First-principles data

| compound | space group | system | functional | result |
|---|---|---|---|---|
| CdGexSi1−xP2 (x = 0.75) | I-42d | configurationally random alloy | r2SCAN | enthalpy of mixing 0.9 meV/atom; ΔH_mix/[x(1 − x)] 0.019 eV per shared site; density 4.42 g/cm3; volume in excess of the Vegard's law prediction 0.0 % |
| Ni2Si0.75Ge0.25O4 | Fd-3m | configurationally random alloy | r2SCAN+U | enthalpy of mixing 1.4 meV/atom; ΔH_mix/[x(1 − x)] 0.052 eV per shared site; total spin moment per atom 0.00 Bohr magnetons per atom; density 5.51 g/cm3; volume in excess of the Vegard's law prediction 0.0 % |
| GdxY1−xAlO3 (x = 0.375) | Pnma | configurationally random alloy | r2SCAN | enthalpy of mixing 1.6 meV/atom; ΔH_mix/[x(1 − x)] 0.035 eV per shared site; density 6.14 g/cm3; volume in excess of the Vegard's law prediction 0.0 % |
| VxPd1−xF3 (x = 0.5) | C2/c | configurationally random alloy | r2SCAN+U | enthalpy of mixing -14.1 meV/atom; ΔH_mix/[x(1 − x)] -0.225 eV per shared site; density 4.39 g/cm3; volume in excess of the Vegard's law prediction 1.1 % |
| GdTa0.625Nb0.375O4 | C2/c | random alloy | r2SCAN | enthalpy of mixing 0.3 meV/atom; ΔH_mix/[x(1 − x)] 0.008 eV per shared site; total spin moment per atom 0.00 Bohr magnetons per atom; density 8.08 g/cm3; volume in excess of the Vegard's law prediction -0.1 % |
| MnxTa1−xCoGe (x = 0.25) | Pnma | configurationally random alloy | r2SCAN | enthalpy of mixing 33.2 meV/atom; ΔH_mix/[x(1 − x)] 0.532 eV per shared site; total spin moment per atom 0.45 Bohr magnetons per atom; density 11.3 g/cm3; volume in excess of the Vegard's law prediction 1.4 % |
| Rh0.75Hf0.25Sn | P213 | random alloy | r2SCAN | enthalpy of mixing 57.5 meV/atom; ΔH_mix/[x(1 − x)] 0.614 eV per shared site; density 10.56 g/cm3; volume in excess of the Vegard's law prediction 3.2 % |
| AlNbxTa1−xO4 (x = 0.75) | C2/m | configurationally random alloy | r2SCAN | enthalpy of mixing 0.2 meV/atom; ΔH_mix/[x(1 − x)] 0.006 eV per shared site; density 4.85 g/cm3; volume in excess of the Vegard's law prediction 0.0 % |
| Ti3Al0.75In0.25C | Pm-3m | configurationally random alloy | r2SCAN | enthalpy of mixing -1.7 meV/atom; ΔH_mix/[x(1 − x)] -0.046 eV per shared site; density 4.64 g/cm3; volume in excess of the Vegard's law prediction 0.0 % |
| Gd2SnRuO7 | Fd-3m | configurationally random alloy | r2SCAN | enthalpy of mixing 11.9 meV/atom; ΔH_mix/[x(1 − x)] 0.263 eV per shared site; density 7.72 g/cm3; volume in excess of the Vegard's law prediction 0.1 % |
| FexY1−xPd3 (x = 0.25) | Pm-3m | configurationally random alloy | r2SCAN | enthalpy of mixing 25.8 meV/atom; ΔH_mix/[x(1 − x)] 0.551 eV per shared site; total spin moment per atom 0.26 Bohr magnetons per atom; density 10.06 g/cm3; volume in excess of the Vegard's law prediction 0.3 % |
| MoxIr1−xO2 (x = 0.75) | P42/mnm | configurationally random alloy | r2SCAN+U | enthalpy of mixing 9.2 meV/atom; ΔH_mix/[x(1 − x)] 0.148 eV per shared site; total spin moment per atom 0.42 Bohr magnetons per atom; density 7.44 g/cm3; volume in excess of the Vegard's law prediction 0.0 % |